DFT results

We ran DFT (PBE) on a (112̄0)-oriented rhombohedral Ga₃Al₂P₂As₃ surface (#160) (thickness t = 8.0 Å) and found that its surface energy is 0.7 J/m².
We ran GFN1-xTB (tight binding) on a neutral molybdenum-site vacancy (V_Mo) (site 1 of 2) in orthorhombic niobium tungsten molybdenum sulfide (NbWMo₂S₈) (#25) (supercell size: 24 atoms) (remark: doubtful: the cell, or its vacuum, may be too small for this result) and found that its density of states within about 0.4 eV of the Fermi energy is 0.263 states/eV per atom.
We ran DFT (PBE) on the (11-20) surface of LuScNi2Sb2 (R3m) (4.3 Å film) (remark: doubtful: it includes the strain energy of another functional's geometry) and found that its surface energy is 1.2 J/m².
We ran DFT (PBEsol) on a (010)-oriented surface of orthorhombic tin silicide (SnSi₃) (#42) (14.5-Å-thick slab passivated with hydrogen) and found that its ionization potential (IP) is 4.4 eV.
We ran HSE06@PBE on a (112̄0)-oriented surface of rhombohedral lead magnesium selenide (PbMgSe₂) (#166) (thickness t = 6.1 Å) and found that its calculated Eg^dir is 0.808 eV.
When a (001)-oriented orthorhombic strontium hydride surface (thickness t = 14.4 Å) is calculated with SevenNet-l3i5 (machine-learned potential), the surface energy is 0.4 J/m².
We ran optB88-vdW on monoclinic titanium tin selenide (TiSnSe₄) (#10) and found that its enthalpy of formation is -0.7 eV atom⁻¹.
We ran DFT (PBEsol) on a (100)-oriented MnP-type palladium monosilicide surface (#62) (thickness t = 5.6 Å) and found that its WF is 4.9 eV.
We ran DFT (PBE) on the (10-11) surface of R8 Si (R-3) (19.8 Å film, hydrogen-capped) and found that its slab thickness between the outermost non-H nuclei is 18.76 angstrom and its d_min (non-H atoms only) is 2.326 angstrom.
When a (110)-oriented surface of tetragonal hafnium zirconium carbide (HfZrC₂) (#123) (thickness t = 9.4 Å) is calculated with DFT (PBE), the density of states within about 0.2 eV of the Fermi energy is 0.166 states/eV per atom.
We ran DFT (PBE) on a (112̄0)-oriented surface of trigonal silver copper iodide (AgCuI₂) (#156) (thickness t = 10.8 Å) and found that its conduction band minimum below the vacuum level is 3.2 eV.
When a (101̄0)-oriented slab of intermetallic LiAuSn (≈8 Å thick, Sn → Sb substitution at the outermost Sn sites) is calculated with DFT (PBEsol), the density of states within about 0.2 eV of the Fermi energy is 0.263 states/eV per atom.
When a (101̄0)-oriented surface of trigonal cobalt nickel silicide (CoNi₂Si₆) (#164) (thickness t = 13.2 Å) is calculated with DFT-LDA (remark: doubtful: it includes the strain energy of another functional's geometry), the surface energy is 2.0 J/m².
When a neutral manganese-site vacancy (V_Mn) (next to 1 As, 4 Cu and 4 Sb) in tetragonal Cu₂Mn₂AsSb (#99) (supercell size: 24 atoms) is calculated with DFT (PBEsol) (remark: not the ground state), the average outward displacement of the defect's nearest neighbors is -0.025 angstrom and the max. displacement of host atoms is 0.072 angstrom.
When a (100)-oriented tetragonal GeSi₅ surface (#119) (7.7-Å-thick slab passivated with hydrogen) is calculated with DFT (r2SCAN), the conduction band minimum below the vacuum level is 3.4 eV.
We ran PET-MAD-S 1.6+D3(BJ) (machine-learned potential) on rhombohedral cesium sodium fluoride (CsNaF₂) (#166) and found that its cell volume per atom is 19 Å³/atom.
When a tin-for-silicon substitution (Sn_Si) (next to 2 Pd, 4 Pt and 2 Si) in orthorhombic platinum palladium silicide (PtPdSi₂) (#26) (doped with 25% tin, biaxially strained by +2.4% in the ordered crystal's own (010) plane) is calculated with rSCAN, the density of states within about 0.4 eV of the Fermi energy is 0.264 states/eV per atom.
When a (101̄0)-oriented wurtzite zinc sulfide surface (#186) (thickness t = 10.0 Å) is calculated with DFT (r2SCAN) (remark: doubtful: it includes the strain energy of another functional's geometry), the surface energy is 0.5 J/m².
We ran WC on a (001)-oriented monoclinic intermetallic CoNi₄ surface (#12) (thickness t = 15.7 Å) and found that its density of states within about 0.2 eV of the Fermi energy is 1.426 states/eV per atom, its spin polarization P close to the Fermi level is -76.85 % and its largest on-site spin moment is 1.703 μ_B.
We ran DFT (r2SCAN) on cubic barium calcium tin oxide (BaCaSn₂O₆) (#225) and found that its B0 is 165 GPa.
We ran DFT (r2SCAN) on a (0001)-oriented hexagonal lanthanum oxide surface (#164) (thickness t = 18.1 Å) and found that its ionization potential (IP) is 5.7 eV.
We ran HSE06@PBE on a (001)-oriented Ruddlesden-Popper barium orthostannate surface (#139) (thickness t = 6.6 Å) and found that its ionization potential (IP) is 4.9 eV.
We ran SCAN on a neutral antimony-on-indium antisite (Sb_In) (next to 1 P and 3 Sb) in trigonal In₂PSb (#156) (36-site supercell, all Δμ = 0 relative to the elemental phases) (remark: doubtful: it includes the strain energy of another functional's geometry) and found that its formation energy is 1.6 eV.
We ran PBE+D3(BJ) on Br substituting for S (site 2 of 4) in Mo3VS8 (P-6m2) (12.5% Br) (remark: doubtful) and found that its density of states within about 0.4 eV of the Fermi energy is 0.097 states/eV per atom.